Computed values

Crystal  Space group  Theory  Result
La$_3$Ag  #44  DFT (r2SCAN)  ħω_p (intraband, unscreened) 2.66 eV; lowest unscreened intraband plasma energy over electric-field directions 2.56 eV; energy of the lowest-lying plasmon 10.01 eV; −Re(ε)/Im(ε) at a wavelength of 633 nm 0.79; percentage of solar radiation absorbed by an opaque slab 30 %; VLT (10 nm film) 25 %
Ti$_2$FeNiIr$_2$Ga$_2$  #115  DFT (r2SCAN)  G 57.2 GPa; Young's modulus E 157 GPa; Poisson ratio (ν) 0.37; mass per unit volume 11.3 g/cm3; bulk modulus of elasticity 199 GPa; universal anisotropy index (5G_V/G$_R$ + K$_V$/K$_R$ − 6) 6.0
Cs$_4$KI$_5$  #139  r²SCAN+rVV10 shifted to the HSE06 gap  E$_{onset}$ (direct absorption, α = 1/μm) 4.91 eV; computed onset–gap separation (E$_{onset}$ − E$_{gap}$) 0.02 eV; E$_{onset}$ (direct absorption, α = 10/μm) 5.38 eV; absorption coefficient at 589 nm from direct transitions 0.00 per μm; ideal solar cell efficiency for a 0.5 μm thick absorber with direct absorption only 0.0 %
CoAl$_2$F$_9$  #12  r²SCAN+U  hull distance 34 meV atom⁻¹; mass per unit volume 3.18 g/cm3
Sr8Cu8O17  C2/m  DFT (r2SCAN)  E$_{form}$ -1.87 eV per atom
LaIr2SnP  P4/nmm  DFT (r2SCAN)  interband contribution to ε$_2$ at 0.5 eV 25; interband contribution to ε$_2$ at 0.75 eV 23; interband contribution to ε$_2$ at 1 eV 22; interband contribution to ε$_2$ at 1.25 eV 26; interband contribution to ε$_2$ at 1.5 eV 18; interband contribution to ε$_2$ at 2 eV 17
Hf2ZrNi4Bi2Sb2  I-42m  r²SCAN + spin-orbit coupling  valence-band spin splitting 32 meV; α (VB spin splitting) 0.53 eV Å; conduction-electron spin splitting 10 meV; spin-splitting coefficient α for conduction electrons 0.25 eV Å
BiCuIrO$_5$  #2  r²SCAN+U  plasma energy 1.88 eV; rms Fermi velocity ⟨v_F²⟩^(1/2) 2.50 ×10⁵ m/s; bulk resistivity × electron mean free path 36.8 ×10⁻¹⁶ Ω m²; plasma frequency along the direction where it is lowest 1.34 eV; maximum Drude plasma frequency 2.24 eV; ρλ product along the best axis 27.0 ×10⁻¹⁶ Ω m²